Within optB88-vdW, Ca₈Pd₃Au₃Zn₂ [Fmm2] is found to have a density of states within about 0.4 eV of the Fermi level of 0.496 states/eV per atom.
a Mo₅Ag(1 0 0) slab [C2/m] (slab thickness = 7.7 Å) was studied in HISS, where its density of states within about 0.2 eV of the Fermi level equals 0.534 states/eV per atom.
Ru₃Co₂Ni₂ [Cm] was studied in HSE (remark: doubtful: it includes the strain energy of another functional's geometry), where its energy of formation equals 0.2 eV per atom.
Within AM05+U, YbGd₂In₃ [P3̄m1] (remark: doubtful: it includes the strain energy of another functional's geometry) is found to have an energy of mixing from YbIn and GdIn in the Pm-3m structure of 4.990 meV/atom.
Ru₃Al₂Ge [P2/m] was studied in GGA-PBEsol, where its density of states within about 0.4 eV of the Fermi level equals 0.576 states/eV per atom.
Within r²SCAN, BaPdZn₂ [R3m] is found to have an energy of formation of -0.5 eV per atom.
Within GGA-PBEsol, a slab cut parallel to the (100) plane of ZrVSb (slab thickness of about 8 Å, indexed in the ordered cell, Sb atoms nearest the surface replaced with Bi) is found to have a density of states within about 0.2 eV of the Fermi level of 0.778 states/eV per atom, a spin polarisation near the Fermi level of 6.21 % and a largest spin moment on one atom of 0.575 μB.
Within mBEEF, a BeAg₂SnS₄(1 0 0) slab [I4̄2m] (slab thickness = 13.1 Å) is found to have a calculated band gap of 1.0 eV.
Within DFT-LDA, an alpha-PbCl2-type MnF₂(0 0 1) slab (slab thickness = 10.3 Å) (remark: not the ground state; doubtful: it includes the strain energy of another functional's geometry) is found to have a surface energy of 0.9 J/m².
Within HISS, In replacing Pd (next to 3 Au, 5 Mg and 4 Pd) in Mg₄Pd₅Au₄ [P1̄] (sublattice concentration 1/10) is found to have a density of states within about 0.4 eV of the Fermi level of 0.245 states/eV per atom.
Within rSCAN, a BeZnTe₂(0 1 0) slab [Pna2₁] (slab thickness = 8.2 Å) (remark: doubtful: it includes the strain energy of another functional's geometry) is found to have a surface energy of 0.3 J/m².
Ru replacing Sn in Fe₃Sn [P6₃/mmc] (sublattice concentration 1/6) was studied in r²SCAN, where its density of states within about 0.4 eV of the Fermi level equals 0.721 states/eV per atom, its spin polarisation near the Fermi level equals -28.14 %, its net spin moment of the cell equals 44.07 μB and its largest spin moment on one atom equals 2.578 μB.
Ni₂Co₅CuAl₈ [Amm2] was studied in r²SCAN, where its volume equals 12 Å³ per atom.
Cl replacing F (2-fold site) in a sheet of PtOF₂ (sublattice concentration 1/16) was studied in GGA-PBEsol (remark: doubtful: the cell isn't fully relaxed), where its substitution energy equals 1.2 eV.
Within WC, Ba₈La [I4/mmm] is found to have a density of states within about 0.4 eV of the Fermi level of 1.399 states/eV per atom.
BaAg₂Sn₂ [I4/mmm] was studied in r²SCAN, where its density of states within about 0.2 eV of the Fermi level equals 0.351 states/eV per atom.
a Hg₂SeTe(1 0 0) slab [Pmn2₁] (slab thickness = 9.0 Å) was studied in mBEEF, where its ionization potential equals 5.4 eV.
Fe2Co5Ni5 [C2/m] was studied in r²SCAN, where its lattice constant a equals 10.18 Å, its lattice constant b equals 3.584 Å and its lattice constant c equals 7.882 Å.
Within r2SCAN-L, a neutral Ag monovacancy in PtPd₂Ag₃ [P3̄m1] (36-atom supercell) is found to have a density of states within about 0.4 eV of the Fermi level of 0.703 states/eV per atom.
Mn replacing Mo in Mo₃Te₄ [R3̄] (sublattice concentration 1/12) was studied in GGA-PBEsol, where its substitution energy equals 0.1 eV.
Within GGA-PBEsol, Ba2YTaO6 [I4/m] is found to have an energy of formation of -3.3 eV per atom.
Within vdW-DF2, a neutral O monovacancy (site 2 of 6) in SrAl₆HfO₁₂ [C2] (vs. pure elements, 40 atoms/cell) (remark: doubtful: it includes the strain energy of another functional's geometry) is found to have a defect formation energy of 6.5 eV.
Within r2SCAN+rVV10, the (010) surface of Cu7Zn2Ga2 [Imm2] (16.2 Å film) is found to have a work function of 4.5 eV.
Within SCAN+rVV10, a neutral Ne interstitial in Y8SiAs4S3 [R-3m] (32-atom cell, from the pure elements) (remark: doubtful: it includes the strain energy of another functional's geometry) is found to have a defect formation energy of 2.6 eV.